Calculated properties

rev-vdW-DF2//r²SCAN+rVV10 gives the reaction [C4H12NSi]* + Mo(PhEt)2 → [C4H12NSi]Mo(PhEt)* + PhEt (Mo(PhEt)2 = bis(ethylbenzene)molybdenum) at a full inhibitor layer of bis(dimethylamino)dimethylsilane (bound by SiMe2(NMe2)2 + H* → SiC4H12N* + C2H7N; 1.8 per nm²) on amorphous Al2O3 with 7.2 OH per nm² (1.11 nm² cell) (remark: not checked against measurements; crowded by its periodic images; from a constrained structure, not a true saddle; one patch of a glass that a learned potential made; the slab has a lower form) a reaction barrier from the adsorbed state of 2.09 eV.
ωB97M-V//r²SCAN+rVV10 predicts that the reaction N-H* + Si2Cl6 → N-Si(SiCl3)Cl2* + HCl (first ligand exchange; SiCl3 = trichlorosilyl) on (101)-oriented SiO₂ in the α-cristobalite phase with a surface NH₂ concentration of 4.9/nm² (1.63 nm² cell) (remark: r2SCAN+rVV10 missed its lab check on barriers; a higher saddle may lie on the way; the surface is metastable, as it has a lower form) has an energy barrier measured from the adsorbed state of 0.51 eV, a transition-state energy relative to the separated reactants of -0.46 eV, a reverse activation energy from the adsorbed products of 0.34 eV and a maximum uphill energy along the full pathway through desorption, from any state to any later one of 0.61 eV.
optB88-vdW//r²SCAN+rVV10 gives the reaction Hf(NEtMe)4 → Hf(NEtMe)3* + NEtMe* (Hf(NEtMe)4 = tetrakis(ethylmethylamido)hafnium) on clean Pt(111) (1.07 nm² cell) (remark: r2SCAN+rVV10 missed its lab check on barriers; crowded by its periodic images; its electronic state is in doubt; the saddle may be that of another motion) a reaction barrier from the adsorbed state of 0.65 eV and a transition-state energy relative to the separated reactants of -3.00 eV.
r²SCAN+rVV10 gives the reaction O-H* + Ru(EtCp)(dmpd) → O-Ru(EtCp)* + Hdmpd (Ru(EtCp)(dmpd) = (2,4-dimethylpentadienyl)(ethylcyclopentadienyl)ruthenium) on amorphous TiO₂ with 4.1 OH/nm² (1.46 nm² cell) (remark: this method missed its lab check on barriers; a lower path may exist; one patch of a glass that a learned potential made) a reaction barrier from the adsorbed state of 0.79 eV and a transition-state energy relative to the separated reactants of -0.63 eV.
HSE06-D3(BJ)//r²SCAN+rVV10 with a ωB97M-V cluster correction predicts that the etch step (*Si)SiCl3 + Cl(g) → *Si• + SiCl4(g) (Cl• breaking the last Si-Si back bond; once the site has reacted with 2 Cl2; Ge in place of one of the site's Si neighbours) on Si(100)-(2×1), with one Cl on each dimer atom (1.18 nm² cell) (remark: r2SCAN+rVV10 missed its lab check on barriers; a lower path may exist; includes the strain of a crowded layer; semilocal DFT tends to lower or remove radicals' barriers) has an energy barrier from the adsorbed state of 0.70 eV.
r²SCAN+rVV10 predicts that the reaction C6H5S* + H* → PhSH at a full inhibitor layer of benzenethiol (bound by PhSH + OH* → C6H5S* + H2O; 4.2 per nm²) on amorphous HfO₂ with 6.7 OH/nm² (1.19 nm² cell) (remark: this method missed its lab check on layers' densities and losses; one patch of a glass that a learned potential made) has an activation energy of 0.54 eV, a reaction energy excluding product desorption of 0.23 eV, an energy of reaction to the separated products of 1.46 eV and an energy cost of desorbing the volatile by-product of 1.23 eV.
rev-vdW-DF2//r²SCAN+rVV10 predicts that the reaction Mo(MeCp)(CO)2(NO) → O* + C8H7MoNO2* (Mo(MeCp)(CO)2(NO) = dicarbonyl(methylcyclopentadienyl)(nitrosyl)molybdenum) on clean Mo(110) (1.12 nm² cell) (remark: r2SCAN+rVV10 missed its lab check on barriers; the adsorbed molecule has a nearly broken bond) has a reaction barrier from the adsorbed state of 0.00 eV.
HSE06-D3(BJ)//r²SCAN+rVV10 gives the etch step (*N)HfF3 + H2O(g) → *NH + HfF3(OH)(g) (H2O breaking the last Hf-N back bond; once the site has reacted with 2 HF; Hf in place of the reacting Si atom; the site also has a dative bond to *NH2) on β-Si₃N₄(0001) slab capped with 6.0 NH₂/nm² and 6.0 NH/nm² (1.50 nm² cell) (remark: r2SCAN+rVV10 missed its lab check on barriers) an activation energy Ea with respect to the adsorbed reactant state of 0.62 eV, a transition-state energy relative to the separated reactants of 0.22 eV, a reverse activation energy relative to the adsorbed products of 0.95 eV and a largest forward energy span between any two states of the reaction profile, including desorption of 1.86 eV.
ωB97M-V//r²SCAN+rVV10 predicts that the reaction (O)2GaEt* + H2O → (O)2Ga(OH)* + C2H6 (co-reactant's ligand exchange; following O-H* + GaEt3 → O-GaEt2* + C2H6 and then O-H* + O-GaEt2* → (O)2GaEt* + C2H6; the grafted Ga is bonded to two O and two OH of the surface) on OH-terminated β-Ga₂O₃(010) with 5.8 terminal OH/nm² plus 5.8 bridging OH/nm² (1.37 nm² cell) (remark: r2SCAN+rVV10 missed its lab check on barriers; a higher saddle may lie on the way; the barrier may be largely the molecule's release from another site) has an energy barrier measured from the adsorbed state of 1.50 eV, a transition-state energy relative to the separated reactants of 0.37 eV and a reverse activation energy from the adsorbed products of 1.20 eV.
HSE06-D3(BJ)//r²SCAN+rVV10 gives the etch step (*Ge)(*GeH)2GeH + MeOH(g) → (*Ge)(*GeH)2Ge(OCH3) + H2(g) (MeOH replacing H) on Ge(110) surface with each topmost Ge atom bonded to one H atom (1.36 nm² cell) (remark: r2SCAN+rVV10 missed its lab check on barriers) an activation energy Ea with respect to the adsorbed reactant state of 1.81 eV, a transition-state energy relative to the separated reactants of 1.60 eV, a reverse activation energy relative to the adsorbed products of 1.68 eV and a largest forward energy span between any two states of the reaction profile, including desorption of 1.81 eV.
rev-vdW-DF2//r²SCAN+rVV10 gives the reaction MeSH → CH3S* + H* (MeSH = methanethiol) on bare Ru(0001) (1.01 nm² cell) (remark: r2SCAN+rVV10 missed its lab check on barriers) a reaction barrier from the adsorbed state of 0.18 eV and a transition-state energy relative to the separated reactants of -1.39 eV.
rev-vdW-DF2//r²SCAN+rVV10 gives the reaction N-H* + Mo(C6H6)2 → N-Mo(C6H6)(C6H6·H)* on AlN(0001) with 3/4 ML NH₂ and 1/4 ML NH₃ on the top-layer Al atoms (1.00 nm² cell) (remark: r2SCAN+rVV10 missed its lab check on barriers; a lower path may exist; the polar slab has an unscreened field) a reaction barrier from the adsorbed state of 3.41 eV.
HSE06-D3(BJ)//r²SCAN+rVV10 gives the etch step (*Ge)GeF3 + HF(g) → *GeH + GeF4(g) (HF breaking the last Ge-Ge back bond; once the site has reacted with 2 HF) on Si0.5Ge0.5(100)-(2×1), with one H on each dimer atom (1.22 nm² cell) (remark: r2SCAN+rVV10 missed its lab check on barriers; a lower path may exist; one random arrangement of the alloy) an energy barrier from the adsorbed state of 2.28 eV, a transition-state energy relative to the separated reactants of 1.92 eV and a reverse activation energy from the adsorbed products of 1.74 eV.
r²SCAN+rVV10 gives the reaction HfCl4 → HfCl3* + Cl* on disordered RuO₂ layer on Ru(0001), with 3.8 OH per nm² (a model of ruthenium's native oxide) (1.57 nm² cell) (remark: this method missed its lab check on barriers; from a constrained structure, not a true saddle; includes a change of the surface's moments; one patch of a glass that a learned potential made) a reaction barrier from the adsorbed state of 0.27 eV.
r²SCAN+rVV10 gives the reaction Si-N + H2O → Si-OH + H-N of one molecule with one Si-N bond in hydrogenated amorphous silicon carbonitride (SiCN:H) with 39% H (modelled as Si36N22C28H54) (at the bond with the lowest transition state found) (remark: barely checked against measurements; the glass is a bond-switching model; probably about 0.2 eV too low, to judge by coupled cluster on molecules) a transition-state energy above the molecule's lowest state beside the bond of 0.79 eV.
rev-vdW-DF2 on r²SCAN+rVV10 geometries gives the reaction B-O + H2 → B-H + H-O of one molecule with one B-O bond in BPSG with an atomic ratio B:P:Si = 3:2:14 (modeled as Si₂₈B₆P₄O₇₅) (at the bond with the lowest transition state found) (remark: barely checked against measurements; the glass is a bond-switching model; probably about 0.2 eV too low, to judge by coupled cluster on molecules; the attacked bond doesn't fully break) a transition-state energy above the molecule's lowest state beside the bond of 0.67 eV.
rev-vdW-DF2//r²SCAN+rVV10 gives the reaction nPrCOOH → C4H7O2* + H* (by O-H scission; nPrCOOH = butanoic acid) on clean Cu(111) (0.88 nm² cell) (remark: r2SCAN+rVV10 missed its lab check on barriers) a reaction barrier from the adsorbed state of 0.73 eV and a transition-state energy relative to the separated reactants of 0.14 eV.
HSE06-D3(BJ)//r²SCAN+rVV10 predicts that the reaction Mo(CO)6 → Mo(CO)5* + CO on 4H-SiC(0001) surface with one OH group bonded to each topmost Si (0.98 nm² cell) (remark: r2SCAN+rVV10 missed its lab check on barriers; on the hexagonally stacked one of this polytype's two terraces) has a reaction barrier from the adsorbed state of 1.44 eV and a transition-state energy relative to the separated reactants of 0.99 eV.
r²SCAN+rVV10 predicts that the etch step *Ga + *OH + HI(g) → *Ga-I + H2O(g) (HI turning OH into H2O, with its I going to Ga) on amorphous InGaZnO4 with 6.9 OH per nm² (1.16 nm² cell) (remark: not checked against measurements; no saddle was found; one patch of a glass that a learned potential made; the barrier from the intact adsorbed state is unknown; the surface is metastable, as it has a lower form) has an Ea from the initial state of the path of 0.00 eV and an effective activation energy Ea,eff (largest uphill climb from any state to a later one, desorption included) of 0.71 eV.
r²SCAN+rVV10 gives the reaction Te (adatom) + Si (top layer) → Te (top layer) + Si (adatom) (an adatom's exchange into the top layer) on clean Si(001)-2×1 with −1.5% in-plane biaxial strain (2.29 nm² cell) (remark: not checked against measurements) an activation barrier of 1.93 eV and a reverse barrier height Eb,rev of 1.13 eV.
r²SCAN+rVV10 predicts that the reaction hexyne → C6H9* + H* (by C-H scission, on the surface's metal atoms; hexyne = 3-hexyne) on pristine (100) surface of TiN (1.16 nm² cell) (remark: this method missed its lab check on barriers) has a reaction barrier from the adsorbed state of 1.34 eV and a transition-state energy relative to the separated reactants of 0.21 eV.
rev-vdW-DF2//r²SCAN+rVV10 predicts that the etch step *TiCl + *Cl → TiCl2(g) (the Ti is an adatom, and takes Cl from the terrace) on Ti(0001) whose terrace holds 3.4 Cl atoms per nm² (1.19 nm² cell) (remark: not checked against measurements; its electronic state is in doubt; r2SCAN+rVV10's magnetism here may be an artefact) has an activation barrier of 0.19 eV and a reverse activation energy from the adsorbed products of 0.11 eV.
rev-vdW-DF2//r²SCAN+rVV10 gives the reaction Ga (adatom) + In (top layer) → Ga (top layer) + In (adatom) (an adatom's exchange into the top layer) on clean InAs(110) (1.57 nm² cell) (remark: not checked against measurements) an activation barrier of 0.86 eV and a reverse barrier height Eb,rev of 1.18 eV.
r²SCAN+rVV10 predicts that the reaction H* + H* → H2(g) (recombinative desorption) at neighbouring atoms of two dimers in one row (Ge-H and Ge-H) on H-covered Ge(001)-2×1, with one B atom as the first atom's partner in its dimer (no H on B, 2.56 nm² cell) (remark: this method missed its lab check on barriers) has an activation barrier of 1.60 eV and a reverse activation energy from the adsorbed products of 0.16 eV.